Compound  System  Method  Remark  Shortest Ru-Ru distance in the cluster [angstrom]  Nearest-neighbor distance to a surface Te atom [angstrom]  net Bader charge of the cluster [e]  net spin magnetization of the cluster by Hirshfeld partitioning [μ_B]  Adhesion energy relative to the free cluster frozen in its supported geometry (positive = bound) [eV]
a 3-atom Ru cluster on monolayer MoTe2  lowest flat-lying form  r2SCAN+rVV10  the flat form isn't level  2.32  2.50  -0.19  3.8  4.74